DFT results

PBEsol on r2SCAN geometries run on a-ZrO2 between platinum (111) contacts, model's only Zr atom bonded to five O in the amorphous ZrO2 in a stack (remark: atoms' shifts narrowly missed their lab check; one small model of the interface; the shift's zero is unsure by a few tenths of an eV) finished: initial-state Zr 3d binding-energy shift (relative to the mean line 3 to 5.5 Å from the metal in the amorphous ZrO2) = -1.17 eV
PBEsol on r2SCAN geometries run on a-ZrO2 between two TiN(001) contacts (5.2 extra O/nm²), model's only Zr atom bonded to five O in the amorphous ZrO2 in a stack (remark: atoms' shifts narrowly missed their lab check; one small model of the interface; the shift's zero is unsure by a few tenths of an eV) finished: initial-state Zr 3d binding-energy shift (relative to the mean line 3 to 5.5 Å from the metal in the amorphous ZrO2) = 0.05 eV